At the DFT (r2SCAN) level, a (10-10)-oriented PtRh2Mn3 surface (space group P-3m1, no. 164) (t_film = 11.1 Å) shows a surface energy of 2.19 J/m².
At the hybrid DFT (HSE06) level, a (101)-oriented SnMg4Sb surface (space group P4/mmm, no. 123) (t_film = 3.9 Å) (remark: doubtful: it includes the strain energy of another functional's geometry) shows a surface energy of 0.50 J/m².
According to vdW-DF2, a (100)-oriented TiZr3N4 surface (space group I4/mmm, no. 139) (t_film = 11.2 Å) (remark: doubtful: it includes the strain energy of another functional's geometry) has a surface energy of 1.18 J/m².
According to DFT (PBEsol), the (100) surface of RhCuSe4 (space group P2/m) (9.6 Å film) has a surface energy of 0.44 J/m².
At the hybrid DFT (HSE06) level, a (100)-oriented Cu2Ce2Mg surface (space group P4/mbm, no. 127) (t_film = 3.9 Å) (remark: doubtful: it includes the strain energy of another functional's geometry) shows a surface energy of 1.03 J/m².
According to DFT (r2SCAN), a (100)-oriented Zn5Au2Ir surface (space group I4/mmm, no. 139) (t_film = 4.0 Å) (remark: doubtful: the cells may differ in a second way, such as a distortion that only some of them made, so their differences needn't come from the stated change) has a surface energy of 1.00 J/m².
At the DFT (PBEsol) level, a (101)-oriented NiNb4P surface (space group P4/mcc, no. 124) (t_film = 3.8 Å) shows a surface energy of 2.39 J/m².
According to hybrid DFT (HSE06), the (010) surface of Zr3Ru2Si4 (space group C2/m) (6.0 Å film) (remark: doubtful: it includes the strain energy of another functional's geometry) has a surface energy of 2.22 J/m².
At the DFT (r2SCAN) level, a (110)-oriented Al2Se3 surface (space group Imm2, no. 44) (t_film = 10.9 Å) shows a surface energy of 0.45 J/m².
According to rVV10, the (10-10) surface of Ti3Al (space group P63/mmc) (4.9 Å film) (remark: doubtful: it includes the strain energy of another functional's geometry) has a surface energy of 2.21 J/m².
At the PET-OMat-S (machine-learned potential) level, a (110)-oriented Pb5SSe4 surface (space group I4/m, no. 87) (t_film = 13.6 Å) shows a surface energy of 0.24 J/m².
According to r2SCAN+rVV10, a (11-20)-oriented ZrSrPI surface (space group R3m, no. 160) (t_film = 8.1 Å) (remark: doubtful: it includes the strain energy of another functional's geometry) has a surface energy of 0.77 J/m².
According to EAM (force field), a (010)-oriented Ni3PdPtFe5 surface (space group Amm2, no. 38) (t_film = 3.6 Å) has a surface energy of 1.96 J/m².
At the hybrid DFT (HSE06) level, the (11-20) surface of Hf2ZrN2 (space group R3m) (6.4 Å film) (remark: doubtful: it includes the strain energy of another functional's geometry) shows a surface energy of 2.37 J/m².
According to rigid-ion Morse (force field), the (100) surface of Mg4NiO5 (space group C2/m) (17.1 Å film) has a surface energy of 2.86 J/m².
At the DFT (LDA) level, a (10-10)-oriented TiZr2N surface (space group P63/mmc, no. 194) (t_film = 11.0 Å) (remark: doubtful: it includes the strain energy of another functional's geometry) shows a surface energy of 2.23 J/m².